{"compound": "Ba2MnI2F4", "space_group": "I4/mmm, tetragonal", "method": "r2SCAN+rVV10", "largest atomic moment [μB]": 4.19, "magnetisation [T]": 0.00, "lead of parallel spins over the best other order [meV per magnetic atom]": -17.9}
{"compound": "EuSO4", "space_group": "P21/c, monoclinic", "method": "r²SCAN", "remark": "the magnetic order is undecided", "largest atomic moment [μB]": 6.80, "magnetisation [T]": 1.03, "lead of parallel spins over the best other order [meV per magnetic atom]": 0.0}